Simulation summary

formula & symmetry & theory & volume [Å³ per atom] \\
\hline
BeCd$_3$Te$_4$ & Pmn2$_1$ & HSE06 hybrid DFT & 31.5 \\
N$_3$Nb$_2$V & P$\bar{6}$2m & r2SCAN meta-GGA & 10.9 \\
Cs$_2$F$_5$KSZr & I4mm & r2SCAN meta-GGA & 23.3 \\
GeSb$_2$Se$_6$ & P$\bar{1}$ & r²SCAN+rVV10 & 28.2 \\
Co$_2$Ga$_4$Ni & I4/mmm & r2SCAN meta-GGA & 13.1 \\
S$_3$Zn$_2$ & I2$_1$2$_1$2$_1$ & r²SCAN+rVV10 & 20.8 \\
Ni7Fe10O24 & P3m1 & r2SCAN meta-GGA & 10.3 \\
CrF$_7$Mn & C2 & r²SCAN+U+rVV10 & 11.8 \\
AlCuMn$_2$ & C2/m & r2SCAN meta-GGA & 13.6 \\
GaOSc & R$\bar{3}$ & r2SCAN meta-GGA & 14.1 \\
ZrO(CO$_3$) (zirconyl carbonate) & C2/m & r²SCAN+rVV10 & 12.2 \\
Al$_5$N$_6$ & Imm2 & r2SCAN meta-GGA & 11.7 \\